{"compound": "polar orthorhombic HfO₂", "space_group": "Pca2₁", "system": "C-for-O substitution (C_{O}), charge -1, spin 1/2, on the O site with 4 Hf at a mean 2.18 Å, about C1 symmetry, nucleus: O with 3 Hf at 2.02 to 2.16 Å, 2.84 Å from the atom with the most spin", "method": "r2SCAN on HSE06 geometries", "remark": "the electron may be partly the host's own", "oxygen-17 quadrupole coupling constant (QCC) [MHz]": 1.62, "spin-up minus spin-down electron count in the atom's Voronoi cell [electrons]": 0.015}
{"compound": "alpha-quartz SiO₂", "system": "N–Sn complex (N_{O}–Sn_{Si}), charge 0, spin 1/2, about C1 symmetry, nucleus: O with 2 Si at 1.62 Å, 2.79 Å from the atom with the most spin", "method": "r2SCAN on HSE06 geometries", "oxygen-17 quadrupole coupling constant (QCC) [MHz]": -4.87, "spin-up minus spin-down electron count in the atom's Voronoi cell [electrons]": 0.008}
{"compound": "alpha-Al₂O₃", "system": "Ge–vacancy complex (Ge_{Al}–V_{Al}), charge +1, spin 3/2, about C3 symmetry, nucleus: O with 4 Al at 1.86 to 2.04 Å, 2.28 Å from the atom with the most spin, mean of 3 alike", "method": "r2SCAN on HSE06 geometries", "remark": "a state with opposed spins is lower; the ground state is unsure", "oxygen-17 quadrupole coupling constant (QCC) [MHz]": 3.36, "spin-up minus spin-down electron count in the atom's Voronoi cell [electrons]": 0.158}